DFT results

According to DFT (r2SCAN), HeZr8C4 in R-3m has a ρ_calc of 6.10 g cm⁻³, an atomization energy per atom of 6.33 eV per atom and a total density of states (TDOS) at EF of 0.606 per eV per atom.
At the DFT (r2SCAN) level, LaAlGe in No. 109 shows a ρ_calc of 5.61 g cm⁻³, an E_compound − E_competing phases of -66 meV/atom, an atomization energy per atom of 4.61 eV per atom and a total density of states (TDOS) at EF of 0.11 per eV per atom.
In the lab, H2O (I41/amd) shows a density of 1.5 g/cm³ (ice VIII, 98 K, high-pressure phase held at 1 atm, cell described as cubic). In the lab, H2O (hexagonal, P63/mmc) shows a cohesive energy of 3.3365 eV per atom (0 K). At the DFT (r2SCAN) level, ice VIII (H2O) shows a ρ_calc of 1.58 g cm⁻³, an E_compound − E_competing phases of 15 meV/atom and an atomization energy per atom of 3.53 eV per atom.
At the DFT (r2SCAN) level, pyrochlore Y2Ge2O7 shows a ρ_calc of 5.93 g cm⁻³, an E_compound − E_competing phases of -48 meV/atom and an atomization energy per atom of 6.12 eV per atom.
At the DFT-PBE level, BaLa5Sb3 in I4/mmm shows a ρ_calc of 6.38 g cm⁻³, an E_compound − E_competing phases of 18 meV/atom, an atomization energy per atom of 4.35 eV per atom and a total density of states (TDOS) at EF of 1.33 per eV per atom.
According to r2SCAN+rVV10, SrGaSiH in No. 156 has a ρ_calc of 4.19 g cm⁻³, an E_compound − E_competing phases of -21 meV/atom and an atomization energy per atom of 3.56 eV per atom.
Experiment gives SrFeO3 (Pm-3m) a density of 5.488 g/cm³ (perovskite, from unit-cell volume). According to r2SCAN+U, cubic SrFeO3 has a ρ_calc of 5.57 g cm⁻³, an E_compound − E_competing phases of -10 meV/atom and a total density of states (TDOS) at EF of 0.11 per eV per atom.
According to DFT (r2SCAN), Ca5Pt2As in No. 63 has a ρ_calc of 5.41 g cm⁻³, an atomization energy per atom of 4.04 eV per atom and a total density of states (TDOS) at EF of 0.341 per eV per atom.
In experiments on KNO2 (monoclinic, Cm), the density is 1.915 g/cm³. According to r2SCAN+rVV10, KNO2 in No. 14 has a ρ_calc of 2.31 g cm⁻³ and an atomization energy per atom of 3.88 eV per atom.
At the DFT-PBE level, CeHf2W6 in No. 164 (no spin) shows a ρ_calc of 15.50 g cm⁻³, an atomization energy per atom of 7.51 eV per atom and a total density of states (TDOS) at EF of 0.81 per eV per atom.
At the DFT (r2SCAN) level, D1a MoNi4 shows a ρ_calc of 9.70 g cm⁻³, an E_compound − E_competing phases of 6 meV/atom, an atomization energy per atom of 4.89 eV per atom and a total density of states (TDOS) at EF of 1.06 per eV per atom.
According to DFT (r2SCAN), LaCuAs2 in Fmm2 has a ρ_calc of 6.98 g cm⁻³, an E_compound − E_competing phases of -19 meV/atom, an atomization energy per atom of 4.38 eV per atom and a total density of states (TDOS) at EF of 0.18 per eV per atom.
At the DFT (r2SCAN) level, ordered PdGa0.5Al0.5 in No. 4 shows a ρ_calc of 8.84 g cm⁻³, an E_compound − E_competing phases of 3 meV/atom, an atomization energy per atom of 4.45 eV per atom and a total density of states (TDOS) at EF of 0.25 per eV per atom.
At the DFT (r2SCAN) level, Ni3GaBi2 in No. 166 shows a ρ_calc of 10.87 g cm⁻³, an E_compound − E_competing phases of 138 meV/atom, an atomization energy per atom of 3.61 eV per atom and a total density of states (TDOS) at EF of 0.52 per eV per atom.
At the DFT (r2SCAN) level, K2Cu9S6 in No. 1 shows a ρ_calc of 4.81 g cm⁻³, an atomization energy per atom of 3.66 eV per atom and a total density of states (TDOS) at EF of 0.265 per eV per atom.
At the DFT (r2SCAN) level, ordered Ga0.9375Al0.0625O2H in No. 3 shows a ρ_calc of 5.37 g cm⁻³.
At the DFT (r2SCAN) level, Cs2Cu7Se6 in No. 155 shows a ρ_calc of 5.98 g cm⁻³, an E_compound − E_competing phases of 16 meV/atom, an atomization energy per atom of 3.42 eV per atom and a total density of states (TDOS) at EF of 0.25 per eV per atom.
According to r2SCAN+rVV10, K3ScAs2 in No. 72 has a ρ_calc of 2.60 g cm⁻³ and an atomization energy per atom of 3.06 eV per atom.
According to DFT (r2SCAN), Ti2InB2 in No. 187 has a ρ_calc of 5.98 g cm⁻³, an atomization energy per atom of 5.63 eV per atom and a total density of states (TDOS) at EF of 0.266 per eV per atom.
According to DFT (r2SCAN), Mg2RhPd in No. 51 has a ρ_calc of 7.07 g cm⁻³, an E_compound − E_competing phases of 6 meV/atom, an atomization energy per atom of 3.87 eV per atom and a total density of states (TDOS) at EF of 0.27 per eV per atom.
At the r2SCAN+rVV10 level, LaPt3S4 in No. 12 shows a ρ_calc of 9.29 g cm⁻³, an E_compound − E_competing phases of 332 meV/atom, an atomization energy per atom of 5.15 eV per atom and a total density of states (TDOS) at EF of 0.35 per eV per atom.
At the DFT (r2SCAN) level, LuCuS2 in No. 156 shows a ρ_calc of 6.48 g cm⁻³, an E_compound − E_competing phases of -19 meV/atom and an atomization energy per atom of 5.09 eV per atom.
At the DFT (r2SCAN) level, Cs2Li5Pt10 in Amm2 shows a ρ_calc of 11.42 g cm⁻³, an E_compound − E_competing phases of -12 meV/atom, an atomization energy per atom of 4.41 eV per atom and a total density of states (TDOS) at EF of 0.25 per eV per atom.
When LiBaH3 (Pm-3m) is measured, the density is 3.756 g/cm³ (perovskite, X-ray powder diffraction). At the DFT (r2SCAN) level, inverse perovskite LiBaH3 shows a ρ_calc of 3.83 g cm⁻³, an E_compound − E_competing phases of -58 meV/atom and an atomization energy per atom of 2.75 eV per atom.
According to r2SCAN+rVV10, Tl3SbO3 in No. 198 has a ρ_calc of 8.38 g cm⁻³, an E_compound − E_competing phases of 42 meV/atom and an atomization energy per atom of 3.61 eV per atom.
At the DFT (r2SCAN) level, ordered Ba0.75Sr0.25O in No. 166 shows a ρ_calc of 5.79 g cm⁻³, an E_compound − E_competing phases of 18 meV/atom and an atomization energy per atom of 5.20 eV per atom.
According to DFT (r2SCAN), ScIr3B in No. 221 has a ρ_calc of 15.05 g cm⁻³, an E_compound − E_competing phases of 92 meV/atom, an atomization energy per atom of 7.02 eV per atom and a total density of states (TDOS) at EF of 0.42 per eV per atom.
At the DFT (r2SCAN) level, Ac8(AsO3)7(AsO4) in No. 1 shows a ρ_calc of 7.04 g cm⁻³, an E_compound − E_competing phases of 34 meV/atom and an atomization energy per atom of 5.65 eV per atom.
According to DFT (r2SCAN), Rb3PdF5 in No. 127 has a ρ_calc of 4.32 g cm⁻³, an E_compound − E_competing phases of 8 meV/atom and an atomization energy per atom of 3.67 eV per atom.
According to DFT (r2SCAN), ThUAl4 in No. 216 has a ρ_calc of 7.72 g cm⁻³, an E_compound − E_competing phases of 10 meV/atom, an atomization energy per atom of 4.68 eV per atom and a total density of states (TDOS) at EF of 0.57 per eV per atom.
According to DFT (r2SCAN), TlHf5N4 in R-3m has a ρ_calc of 13.98 g cm⁻³, an E_compound − E_competing phases of 64 meV/atom, an atomization energy per atom of 6.81 eV per atom and a total density of states (TDOS) at EF of 0.35 per eV per atom.
At the DFT (r2SCAN) level, W2NiB2 in No. 71 shows a ρ_calc of 14.54 g cm⁻³, an E_compound − E_competing phases of -36 meV/atom, an atomization energy per atom of 7.05 eV per atom and a total density of states (TDOS) at EF of 0.29 per eV per atom.